Calculated properties

Q: What does PBE0-D3(BJ)/SMD//B3LYP-D4 with 12 explicit outer waters give for the reaction [Ba(H2O)9]²⁺ + C6H4O2²⁻ ⇌ [Ba(C6H4O2)(H2O)6] + 3 H2O in aqueous solution (ligand, in any protonation state: catecholate) (remark: the same calculation in ωB97M-V/SMD missed its lab check; the method's mean absolute error on like measurements is 3.3 log units)?
A: The log10 of the binding constant at 25 °C is 6.4.

Task: estimate the ωB97M-V/SMD//B3LYP-D4 with 12 explicit outer waters result for the aqueous ligand exchange [HfCl2(H2O)5]²⁺ + Cl⁻ → [HfCl3(H2O)4]⁺ + H2O (remark: this method missed its lab check; the method's mean absolute error on like measurements is 2.5 log units).
Answer: log10 of the binding constant at 25 °C -2.7 and standard Gibbs energy of reaction at 25 °C 15.4 kJ/mol

Task: estimate the LC-ωPBE-D3(BJ)/SMD//B3LYP-D4 with no outer waters result for [Mn(H2O)6]^3+ + NO3^- <=> [Mn(HNO3)(OH)(H2O)4]^2+ + H2O (aqueous) (ligand, in any protonation state: nitrate) (remark: the same calculation in ωB97M-V/SMD missed its lab check; the method's mean absolute error on like measurements is 10.4 log units).
Answer: log10 of the binding constant at 25 °C 4.4

Task: estimate the ωB97M-V/SMD//B3LYP-D4 with no outer waters result for the aqueous equilibrium [Cd(H3SiO4)(H2O)5]⁺ + H3SiO4⁻ ⇌ [Cd(H3SiO4)2(H2O)4] + H2O (ligand, in any protonation state: silicate) (remark: this method missed its lab check; the method's mean absolute error on like measurements is 9.3 log units).
Answer: log10 of the binding constant at 25 °C 8.1 and standard Gibbs energy of reaction at 25 °C -46.0 kJ/mol

Task: estimate the ωB97M-V/SMD//B3LYP-D4 with 12 explicit outer waters plus a DLPNO-CCSD(T) correction found without them result for the reaction [HfF3(H2O)5]⁺ + F⁻ ⇌ [HfF4(H2O)4] + H2O in aqueous solution (remark: the same calculation in ωB97M-V/SMD missed its lab check; the method's mean absolute error on like measurements is 2.3 log units).
Answer: log10 of the binding constant at 25 °C 5.6

Q: What does ωB97M-V/C-PCM//B3LYP-D4 with no outer waters give for the aqueous equilibrium [V(H2O)6]³⁺ + C2O4²⁻ ⇌ [V(C2O4)(H2O)4]⁺ + 2 H2O (ligand, in any protonation state: oxalate) (remark: the same calculation in ωB97M-V/SMD missed its lab check)?
A: The log10 of the binding constant at 25 °C is 37.1.

Q: What does ωB97M-V/SMD//B3LYP-D4 with 12 explicit outer waters give for the aqueous equilibrium [Bi(H2O)8]³⁺ + C10H12N2O8⁴⁻ ⇌ [Bi(C10H12N2O8)(H2O)2]⁻ + 6 H2O (ligand, in any protonation state: ethylenediaminetetraacetate) (remark: this method missed its lab check; the method's mean absolute error on like measurements is 2.5 log units)?
A: The log10 of the binding constant at 25 °C is 39.2 and the standard Gibbs energy of reaction at 25 °C is -223.9 kJ/mol.

Task: estimate the PBE0-D3(BJ)/SMD//B3LYP-D4 with no outer waters result for the complexation equilibrium [Y(C2H4NO2)(H2O)6]²⁺ + C2H4NO2⁻ ⇌ [Y(C2H4NO2)2(H2O)4]⁺ + 2 H2O in water (ligand, in any protonation state: glycinate) (remark: the same calculation in ωB97M-V/SMD missed its lab check; the method's mean absolute error on like measurements is 10.0 log units).
Answer: log10 of the binding constant at 25 °C 10.4

Task: estimate the r2SCAN-D4/SMD//B3LYP-D4 with no outer waters result for the aqueous equilibrium [Ce(C2H5NO2)(OH)(H2O)5]³⁺ + C2H4NO2⁻ ⇌ [Ce(C2H5NO2)2(OH)2(H2O)4]²⁺ (ligand, in any protonation state: glycinate) (remark: the same calculation in ωB97M-V/SMD missed its lab check; the method's mean absolute error on like measurements is 10.1 log units).
Answer: log10 of the binding constant at 25 °C 15.4

Task: estimate the r2SCAN-D4/SMD//B3LYP-D4 with 12 explicit outer waters result for the aqueous equilibrium [Hg(C2H8N2)(H2O)4]²⁺ + C2H8N2 ⇌ [Hg(C2H8N2)2]²⁺ + 4 H2O (ligand, in any protonation state: ethylenediamine) (remark: the same calculation in ωB97M-V/SMD missed its lab check; the method's mean absolute error on like measurements is 2.9 log units; a structure keeps a stray imaginary mode).
Answer: log10 of the binding constant at 25 °C 11.1

Q: What does ωB97M-V/C-PCM//B3LYP-D4 with no outer waters give for the reaction of aqueous [CeF2(H2O)6]⁺ with F⁻ yielding dissolved [CeF3(H2O)4] plus 2 H2O (remark: the same calculation in ωB97M-V/SMD missed its lab check)?
A: The log10 of the binding constant at 25 °C is 12.9.

Q: What does PBE0-D3(BJ)/SMD//B3LYP-D4 with no outer waters give for the reaction [Mn(H2O)6]³⁺ + C4H4O6²⁻ ⇌ [Mn(C4H4O6)(H2O)4]⁺ + 2 H2O in aqueous solution (ligand, in any protonation state: L-tartrate) (remark: the same calculation in ωB97M-V/SMD missed its lab check; the method's mean absolute error on like measurements is 10.0 log units)?
A: The log10 of the binding constant at 25 °C is 30.2.

Task: estimate the LC-ωPBE-D3(BJ)/SMD//B3LYP-D4 with no outer waters result for the aqueous equilibrium [Ce(H2O)8]³⁺ + C4H2O4²⁻ ⇌ [Ce(C4H2O4)(H2O)8]⁺ (ligand, in any protonation state: maleate) (remark: the same calculation in ωB97M-V/SMD missed its lab check; the method's mean absolute error on like measurements is 10.4 log units).
Answer: log10 of the binding constant at 25 °C 9.6

Task: estimate the PBE0-D3(BJ)/SMD//B3LYP-D4 with no outer waters result for the aqueous ligand substitution [Ga(H2O)6]³⁺ + C10H8N2 → [Ga(C10H8N2)(H2O)4]³⁺ + 2 H2O (ligand, in any protonation state: 2,2′-bipyridine) (remark: the same calculation in ωB97M-V/SMD missed its lab check; the method's mean absolute error on like measurements is 10.0 log units).
Answer: log10 of the binding constant at 25 °C 15.5

Task: estimate the DLPNO-CCSD(T)/CBS//B3LYP-D4 plus ωB97M-V/SMD solvation with no outer waters result for coordination of the C2H3O2⁻ anion to [Sn(C2H4O2)(OH)(H2O)2]⁺ in water to yield neutral [Sn(C2H3O2)2(H2O)2] and release one H2O (ligand, in any protonation state: acetate) (remark: the same calculation in ωB97M-V/SMD missed its lab check; the method's mean absolute error on like measurements is 9.5 log units).
Answer: log10 of the binding constant at 25 °C 10.0

Task: estimate the LC-ωPBE-D3(BJ)/SMD//B3LYP-D4 with no outer waters result for the ligand-exchange equilibrium [Zn(H2O)6]²⁺ + C6H15NO3 ⇌ [Zn(C6H15NO3)(H2O)2]²⁺ + 4 H2O in water (ligand, in any protonation state: triethanolamine) (remark: the same calculation in ωB97M-V/SMD missed its lab check; the method's mean absolute error on like measurements is 10.4 log units).
Answer: log10 of the binding constant at 25 °C 12.3